the triclinic Cd3Hg2STe4 (010) surface (space group #1) (6.7-Å-thick slab) was studied in HSE06 hybrid DFT, where its calculated energy gap equals 1.94 eV. A film, in (10-10) orientation, of Y6GaAs2 (approximately 14 Å thick, indexed in the ordered unit cell, with Lu on the outermost Y sites) was studied in DFT (PBEsol), where its vacuum work function equals 3.03 eV.